Formula; Symmetry; Case; Theory; Remark; Result
Co(0001) (clean surface); -; "reaction [C6H5N]H* + CoCp2 → [C6H5N]Co(C5H5)* + CpH (CoCp2 = bis(cyclopentadienyl)cobalt) at a full inhibitor layer of aniline (bound by aniline → C6H6N* + ½ H2; 2.0 per nm²), less one molecule per cell,, 1.47 nm² slab cell, gas phase at 10 Pa"; transition-state theory on optB88-vdW//r2SCAN+rVV10; "not checked against measurements; a structure isn't fully relaxed; from a constrained structure, not a true saddle; the final products' energy is unknown; with estimated vibrations"; "log10 of the site-normalized net reaction rate in s⁻¹ at 150 °C, with competing channels neglected -21.8; log10 of the site-normalized net reaction rate in s⁻¹ at 250 °C, with competing channels neglected -17.4; log10 of the site-normalized net reaction rate in s⁻¹ at 350 °C, with competing channels neglected -14.8"
reaction Al(C2H5)2(Cp)* → Al(C2H5)(Cp)* + C2H5* on Al/Sc-terminated Al3Sc(111); -; -; optB88-vdW//rev-vdW-DF2; this method puts whole depositions too far uphill; energy change of the surface reaction, each species adsorbed on its own -0.12 eV
cristobalite-like GeSe2; I-42d; Sn on Se's site; G0W0@r2SCAN + r2SCAN+rVV10 relaxation energies; "not converged with the cell's size; not checked against measurements"; (2+/0) level relative to the valence band maximum 0.67 eV
low quartz (SiO2); -; defect pair of substitutional Ge on the Si site and the H interstitial, charge +1, atom: O with 1 H at 1.00 Å, 1 Si at 1.73 Å and 1 Ge at 1.89 Å, 1.0 Å from the defect; r2SCAN ΔSCF; such values missed their lab check; "O 1s core-level shift relative to the perfect crystal 3.43 eV; initial-state contribution to the O 1s core-level shift relative to the perfect crystal 3.63 eV; final-state term of the O 1s CLS (referenced to the defect-free bulk) -0.20 eV"
a-InGaZnO4 cooled at a rate of 3 × 10¹² K/s; -; "Zn atom (bonded to 4 O; 2.99 Å from the defect) at interstitial H (charge -1; as H on metal; nearest metals Zn at 1.5 Å, Ga at 2.5 Å, Ga at 2.7 Å, In at 2.9 Å and Ga at 3.0 Å)"; LAK on r2SCAN geometries; "such values missed their lab check; a learned potential made the glass; usually not the lowest form at this charge; includes a lasting rearrangement of the glass"; ⁶⁷Zn quadrupolar coupling constant C_Q 18.9 MHz
O2 adsorbed on the bare (111) facet of Al; -; coverage 0.91 per nm², reacted: split into 2 × O (on Al), 1 O-O bond opened; vdW-DF2; -; shortest adsorbate–surface O–Al distance 1.85 Å
wurtzite GaN; P63mc; interstitial O, neutral, 1e20 defects/cm³; r2SCAN + T-matrix and Boltzmann transport; "this method missed its lab check; rough, as an atom is too loosely held to be harmonic"; "lattice thermal conductivity perpendicular to the c axis at 300 K 102 W/(m K); lattice thermal conductivity along the c axis at 300 K 90.6 W/(m K)"
symmetric tilt grain boundary in hcp Ru with tilt axis [1-210] and grain boundary plane (20-23); -; -; r2SCAN + Landauer transport; "this method missed its lab check; may not be converged"; "resistance-area product 0.494 fΩ m²; mean electron reflection probability 45.7 %; Landauer–Büttiker conductance per unit area 0.9260 ×10¹⁵ S/m²"
CHC adlayer on the Al-terminated Al3Ti (110) facet; -; cell cross-section 1.4 nm^2; rev-vdW-DF2; "the surface itself rearranges; may be far too high, as forms that rebuild the surface were set aside"; "WF at 8.6 per nm² 3.11 eV; q_Bader per adsorbate (average, 8.6 nm⁻²) -2.46 e; WF at 11.4 per nm² 3.58 eV; q_Bader per adsorbate (average, 11.4 nm⁻²) -2.14 e"
h-BN; P6_3/mmc, #194; substitutional Cr on the B site; HSE06; this method missed its lab check on levels; emission linewidth at 300 K for electron capture by the +1 charge state 0.66 eV
elementary step CH3NH* + * → CH3N* + H* on W(110); -; -; harmonic transition-state theory on rev-vdW-DF2; this method missed its lab check on barriers; "log10 k_fwd (s⁻¹) at 200 °C 10.5; log10 k_fwd (s⁻¹) at 300 °C 11.0; log10 k_fwd (s⁻¹) at 400 °C 11.4; log10 of the reverse reaction rate per site in s⁻¹ at unit coverages and 300 °C 0.0"
clean (110) face of SnO2 in the rutile structure; -; "O atom (in ClMoO2; bonded to Mo, and to Sn of the surface) of the adsorbed product of the step MoO2Cl2 → MoO2Cl* + Cl*, adsorbed at a surface density of 0.78 × 10¹⁴ per cm²"; r2SCAN on r2SCAN+rVV10 geometries; the product may have lower forms; Q_Bader of O (ground state) -0.95 e
Li2IrIn; F-43m, #216; -; r2SCAN + SOC + Boltzmann transport; the same calculation in r2SCAN missed its lab check; "electron mean free path λ at 295 K, from the ρλ product and the phonon-limited resistivity 12.9 nm; current-weighted electron MFP at 295 K 13.8 nm"
the gas-phase reaction Al(CH3)3 + SiH(OSiH3)3 → AlH(CH3)2 + Si(CH3)(OSiH3)3; -; "second reactant: a molecular model of a hydride; surface modeled: silica"; ωB97M-V//ωB97X-D3(BJ); not checked against measurements; enthalpy of activation at 298 K (singlet pathway, from separated reactants) 73.9 kJ/mol
aqueous cleavage of the Si-Si bond of SiH(OH)-SiH2 in the ring SiH(OH)(SiH2)4 (a cluster model of amorphous silicon) by water; -; direct reaction in pure water with 3 more waters included explicitly, no intermediate adduct; LC-ωPBE-D3(BJ)/SMD//B3LYP-D4; "this method missed its lab check; the change with temperature is unreliable"; "log₁₀(k_TST/s⁻¹) per bond (pure H₂O, 80 °C) -3.4; log₁₀(k_TST/s⁻¹) per bond (pure H₂O, 160 °C) -2.1"
oxygen vacancy near the a-SiO2/a-InGaZnO4 interface (model 2); -; distance to interface 1 = 0.5 Å, in a-InGaZnO4, nearest neighbors 1 × In, 1 × Si, 1 × Zn; HSE06; one site in one model; "integrated spin density in charge state +1 1 Bohr magnetons; shortest Zn-In distance across the vacancy in charge state +1 3.37 Å; Hirshfeld spin moment of the In atom carrying the most spin, charge state +1 0.31 Bohr magnetons"
one Ga atom on an ideal, vacancy-free GaS ML membrane (freestanding); -; -; HSE06+rVV10 on r2SCAN+rVV10 geometries; not checked against measurements; Eb for penetration through the sheet, from the landing site 1.77 eV
the reaction MoCl5* + SiH3* → MoCl4* + SiH3Cl* on Si-terminated hexagonal MoSi2(10-11); -; -; r2SCAN+rVV10//rev-vdW-DF2; "the same calculation in rev-vdW-DF2 missed its lab check; the surface itself rearranges; close to its periodic image, so may depend on the cell's size; only an estimate, as no saddle converged"; reaction barrier referenced to the separately adsorbed reactants 1.37 eV
breaking of the Si–O bond by an aqueous F⁻ ion in a Si(NH2)3-OSiH3 cluster representing silicon oxynitride; -; 3 additional explicit H₂O, etchant at 1 mol L⁻¹, associative reaction path; ωB97M-V/SMD//B3LYP-D4; this method missed its lab check; "reactant complex (RC) electronic energy relative to infinitely separated reactants -38.8 kJ/mol; electronic energy of the first saddle point (Si–F bond formation) measured from the separated reactants -15.8 kJ/mol; electronic energy of the adduct intermediate relative to the separated reactants -47.5 kJ/mol; electronic energy of TS2 (Si-O bond cleavage) relative to the separated reactants 3.2 kJ/mol; ΔEel(separated reactants → product complex) -67.6 kJ/mol"
the aqueous cleavage of the Si-C bond of SiF3-CH(SiH3)2 (a cluster model of SiC or SiCO) by water; -; 3 further explicit waters, in pure water, a second alternative to the lowest path found, associative path; LC-ωPBE-D3(BJ)/SMD//B3LYP-D4; this method missed its lab check; free energy of activation ΔG_act (25 °C, max. rise from reactants or any prior minimum) 158.0 kJ/mol
polar o-HfO2 with 3.12% of the cations replaced by Cd and 1.56% of the O sites left vacant as compensation; -; fully relaxed Hf31CdO63 supercell, one special quasi-random structure; HSE06 on r2SCAN+rVV10 geometries; not checked against measurements; calculated band gap (counting any defect levels) 4.70 eV
reaction of HF2⁻(aq) with the low-k SiOCH model cluster Si(CH3)2(OH)-OSi(OH)3 that cleaves the Si–O bond; -; microsolvated by 3 additional H2O, c(etchant) = 1 mol/L, direct path without an adduct; ωB97M-V/SMD//B3LYP-D4; "this method missed its lab check; the change with temperature is unreliable; a lower path may exist"; "free energy of activation ΔG_act (80 °C, max. rise from reactants or any prior minimum) 88.7 kJ/mol; log10 k (Eyring, per bond, k in s⁻¹, 80 °C, 1 M etchant) -0.3"
Mo(110) + 3.6 I nm⁻² (terrace); -; etch step *MoI + *I → MoI2(g) (the Mo is an adatom, and takes I from the terrace), 1.12 nm^2 surface supercell; rev-vdW-DF2//r2SCAN+rVV10; "not checked against measurements; other bonds change too"; ΔE_rxn before desorption of the products 0.02 eV
AlMe2Cl adsorbed on bare monoclinic HfO2(-111); -; undissociated, 0.76 molecules/nm²; r2SCAN+rVV10; "not checked against measurements; counts from the monomer, though the vapour can be largely dimers"; E_ads (negative for stable adsorption) -2.94 eV